First-principles data

Calculations on the δ-Ni2Si(010) / 4 atomic planes of hcp Ru(0001) / δ-Ni2Si(010) junction (lowest layer named first, shared in-plane supercell holding 2:11:2 surface cells, peak strain 2.3%, angle between close-packed rows across the lower interface 1°, across the upper 1°) with r2SCAN meta-GGA (remark: an idealized interface) yield an areal net Bader charge density of the lower Ni2Si slab of 1.3 e/nm², an electrons lost per unit area by the Ru (Bader analysis, negative if gained) of -2.6 e/nm² and an areal net Bader charge of the upper Ni2Si of 1.3 e/nm².